Compound & System & Method & Remark & Result \\
\hline
β-Si3N4(0001) with 6.0 NH2 and 6.0 NH per nm² & band of the symmetric C-H stretch of CH3 bonded to C (mixed with the symmetric C-H stretch of CH2 bonded to two C; one mode per cell) at the reacting site after the step N-H* + Si(nPr)Cl3 → N-Si(nPr)Cl2* + HCl, 1.5 nm² cell & rev-vdW-DF2 & such values missed their lab check in r2SCAN+rVV10; the product may have lower forms & vibrational frequency in the harmonic approximation 2929 cm^-1 \\
ZrO$_2$:Sc (Pca2₁, 6.25% cation-site substitution, 1.56% of O sites vacant for charge balance) & film orientation (111), +2% biaxial strain, Zr$_{30}$Sc$_2$O$_{63}$ simulation cell, one quasi-random structure & r²SCAN & not checked against measurements & tr(ε^S)/3 (static, relative) 29.7; ε$_{zz}$^S (static, z along the film normal) 28.4; tr(ε$_∞$)/3 4.96; ε$_{aa}$(0) at fixed strain, a being the long axis 22.5; ε$_{22}$(0), electronic plus ionic, at fixed strain 31.2; κ along the polar axis c (static, fixed strain) 35.5 \\